Simulation summary

formula  space group  system  theory  calculated band gap [eV]  measured
tetragonal ordered W$_{0.375}$Mo$_{0.625}$  P4mm  cell parameters taken from Ta$_{3}$Mo$_{5}$  DFT (PBEsol)  0.00  -
tetragonal ordered Al$_{0.5}$In$_{0.5}$Se  P4/mmm  -  DFT (PBEsol)  0.00  -
orthorhombic ordered In$_{0.5}$Ga$_{0.5}$P  Cmmm  pressurized to 1.5 GPa  B1WC  1.88  In0.5Ga0.5P (phase not stated): band gap 1.83 eV (p-type)
hexagonal YZrAl$_{6}$  P$\bar{6}$m2  -  HISS+SOC  0.00  -
La2Zn3Al  Cm  on the lattice of Y2Zn3Al  SG4  0.00  -
rhombohedral ordered Hf$_{1.5}$Zr$_{0.5}$NiGa$_{3}$  R3m  -  DFT (PBEsol)  0.00  -
orthorhombic Y$_{2}$AlN$_{3}$  Immm  -  HSE06 hybrid DFT  1.62  -
tetragonal MnGaSi  I4/mmm  -  PBEsol+DMFT  0.00  -
rhombohedral TiNb$_{2}$GaC$_{3}$  R3m  -  HSE06 hybrid DFT  0.00  -
tetragonal Ag$_{4}$CuAu$_{3}$Bi$_{4}$  I$\bar{4}$2m  cell parameters taken from Ag$_{4}$CuAu$_{3}$Sb$_{4}$  DFT (PBEsol)  0.00  -
LiNbO3-type zinc metastannate  R3c  -  r²SCANh  2.91  band gap 3.4 eV
CoNi  Pm-3m  -  HISS  0.00  -